Task: estimate the r2SCAN result for GaLaRu (No. 62).
Answer: EFG tensor eigenvalue V_zz for La 11.3 ×10²¹ V/m², lanthanum electric field gradient (EFG) asymmetry parameter 0.09, modulus of the lanthanum nuclear quadrupole coupling e²Qq/h 56.3 MHz, highest ν_NQR(La) 12.1 MHz, EFG tensor eigenvalue V_zz for Ru 9.52 ×10²¹ V/m² and ruthenium electric field gradient (EFG) asymmetry parameter 0.36